HSE06 (relaxed in HSE06) + transition-state theory with r2SCAN prefactors run on interstitial H in amorphous In-Ga-Zn oxide (In:Ga:Zn = 4:2:3), mean over samples (remark: a learned potential made the glass; the activation energy is too high, to judge by measurements) finished: diffusion activation energy of the defect (charge state +1, 100–400 °C) = 1.44 eV
r²SCAN run on amorphous In-Ga-Zn-O (In:Ga:Zn = 1:2:1), O atom (bonded to 2 In, 1 Ga and 1 Zn; to 2 In and 1 Ga without the defect; 3.14 Å from the defect) at interstitial H (charge -1; as H on metal; nearest metals Zn at 1.6 Å, Ga at 1.8 Å, In at 3.1 Å, Ga at 3.2 Å and Ga at 3.2 Å) (remark: not checked against measurements; a learned potential made the glass; usually not the lowest form at this charge; without the cell's charged background, about 0.2 eV higher per unit of positive charge; with the core hole its sign may differ) finished: O 1s XPS binding energy shift (initial-state approximation) referenced to the mean of all O sites in the defect-free film = -0.14 eV, change in the atom's initial-state O 1s binding energy on introducing the defect = 0.51 eV
RPBE on r2SCAN geometries run on an extra Ga atom in amorphous Ta36Si14N50, relaxed from the largest voids, mean over sites (remark: the same calculation in r2SCAN missed its lab check; a learned potential made the glass; the glass settled further at some sites; single hops understate the barrier to diffusion) finished: Em of the easiest single hop = 1.42 eV, insertion energy at the transition state of the easiest hop, with respect to bulk Ga = 2.50 eV
DD-RSH-CAM run on zinc-blende AlAs (F-43m), Rh on Al's site finished: minimum Rh–As interatomic distance in charge state 0 = 2.38 Å, rhodium displacement from the lattice site in the 0 charge state = 0.27 Å, minimum Rh–As interatomic distance in charge state -1 = 2.46 Å, rhodium displacement from the lattice site in the -1 charge state = 0.04 Å, minimum Rh–As interatomic distance in charge state -2 = 2.42 Å, rhodium displacement from the lattice site in the -2 charge state = 0.25 Å
r2SCAN+rVV10 run on 5-layer stack of H-MoTe2 in AbA BcB CaC AbA BcB stacking, stacking sequence read from the bottom up, capital letters denote anions (remark: not checked against measurements) finished: areal binding energy per interlayer interface = 21.65 meV/Å², ΔV (top vacuum − bottom vacuum) = -212.7 mV, P_2D (out of plane, positive upward) = -1.883 pC/m
B2GP-PLYP-D3(BJ)//ωB97X-D3(BJ) run on gaseous Co(MeCp)2, name: bis(methylcyclopentadienyl)cobalt (remark: this method's mean absolute error is over its lab check's limit; the double hybrid and the other functionals disagree) finished: adiabatic ionization potential = 4.14 eV
HISS run on N on O's site in amorphous In-Ga-Zn oxide (In:Ga:Zn = 1:4:1), at an O site originally bonded to Ga at 1.82 Å, Ga at 2.03 Å, Ga at 2.18 Å, In at 2.34 Å (remark: a learned potential made the glass; not checked against measurements, and a related check on crystals missed; a single hole may be bound too weakly; one site in one model) finished: trap depth Ec − Et (+/0) = 2.02 eV, trap depth Ec − Et (0/-) = 1.79 eV, trap level Et − Ev (+/0) = 2.05 eV, trap level Et − Ev (0/-) = 2.28 eV
rev-vdW-DF2//r2SCAN+rVV10 run on bare tungsten(110), reaction MoCl5 → MoCl4* + Cl* at a full inhibitor layer of thiophene (bound by thiophene → C4H4S*; 2.7 per nm²), lateral cell area: 1.48 nm² (remark: not checked against measurements) finished: reaction energy from the separated reactants to the adsorbed products = -1.58 eV
ωB97X-D3(BJ) run on gaseous CoClBr2⁻, quartet, anion of: dibromochlorocobalt finished: R_Co–Cl = 2.213 Å, Co–Br distance (center to ligand) = 2.361 Å, angle Br-Co-Br = 119 degrees, angle between the Co–Br and Co–Cl bonds = 120 degrees
rev-vdW-DF2 run on surface reaction N2H4(ads) → 2 NH2(ads) on Mo(110) with CH2CHCH2 preadsorbed at a coverage of 2.7 nm⁻², simulation cell of 1.12 nm² in the surface plane finished: breaking N–N bond length in the transition state = 1.73 Å, imaginary frequency of the transition state (magnitude, rigid slab) = 579 1/cm, net atomic Bader charges summed over the adsorbate in the transition state = -0.21 e, ZPE correction to the forward barrier = -0.09 eV
PBEsol on rescaled r2SCAN geometries run on AlIr (Pm-3m, #221), suspended 1.21 nm diameter [110]-oriented nanowire, wire stoichiometry Al18Ir18, 36 atoms in the 1D unit cell (remark: not checked against measurements) finished: formation energy per atom relative to the parent bulk crystal at 0 K = 0.794 eV/atom, excess energy per unit nominal surface area at 0 K = 2.86 J m⁻²
HSE06 on r2SCAN geometries run on InP (F-43m) at 6.25% Ge occupancy of the P site (1.2×10²¹ Ge atoms per cm³), non-SOC calculation, ordered array of charge-neutral dopants, undoped r2SCAN+rVV10 cell parameters (remark: not checked against measurements) finished: p/NA = 1, calculated energy gap of the pure host crystal = 1.393 eV